Calculated properties

Q: What does r2SCAN meta-GGA give for (La,Y):ZrO2, tetragonal P42/nmc, 6.25% La plus 6.25% Y cation-site substitution with compensating vacancies on 3.12% of O sites (zero stress, one Zr28La2Y2O62 special quasirandom structure (SQS)) (remark: the same calculation in r2SCAN+rVV10 missed its lab check; the tetragonal cell is distorted, and is tetragonal only on average)?
A: The orientationally averaged static dielectric constant, clamped cell is 40.8, the minimum principal value of the static relative permittivity tensor at fixed strain is 24.4, the median principal value of the static relative permittivity tensor, constant strain is 40.4 and the maximum principal static dielectric constant, strain-clamped is 57.5.

Task: estimate the PBE0-D3(BJ) on r2SCAN+rVV10 geometries result for the reaction Si-CH3 + H2 → Si-H + CH4 of one molecule with one Si-CH3 bond in porous carbon-doped oxide (SiCOH) with a methyl-to-silicon ratio of 2:3 (Si27C18O45H54 supercell) (for the bond with the lowest-energy transition state found) (remark: barely checked against measurements; the glass is a bond-switching model; probably about 0.2 eV too low, to judge by coupled cluster on molecules).
Answer: activation barrier ΔE‡ referenced to the molecule's most stable precursor state at the bond 3.01 eV

Task: estimate the LC-ωPBE-D3(BJ)/SMD//B3LYP-D4 result for the aqueous cleavage of the W-O bond of WO2(OH)-OWO2OH (a cluster model of WO3) by HCl (3 further explicit waters, etchant at 1 mol/L, its parts already together, a path on which the metal first binds the new group) (remark: this method missed its lab check; rough, as its top isn't a saddle; the metal has fewer neighbors than in many solids, so may react far more easily than its film; the metal may hold too few waters; ωB97M-V's barriers on metals are below measured ones; forms with a further bridge, which can be much lower, were left out).
Answer: free energy of activation ΔG_act (25 °C, max. rise from reactants or any prior minimum) 54.0 kJ/mol and log10 of the reaction rate per bond in 1/s from the Eyring equation at 25 °C with the preassociated etchant complex at 1 M 3.3

Q: What does r2SCAN ΔSCF give for a substitutional La impurity at the Hf site in HfZrO4 (Pc) (polar orthorhombic phase, Hf and Zr in alternate (001) planes, charge -1, atom: Hf with 7 O at 1.98 to 2.28 Å, 3.8 Å from the defect) (remark: such values missed their lab check, which had only other elements; the frozen core may make Hf's shifts 10 to 20% too large)?
A: The Hf 4f XPS chemical shift relative to the defect-free host is -0.26 eV, the initial-state component of the hafnium 4f XPS chemical shift, referenced to the defect-free host is -0.25 eV and the screening contribution to the Hf 4f binding-energy shift with respect to the pristine crystal is -0.01 eV.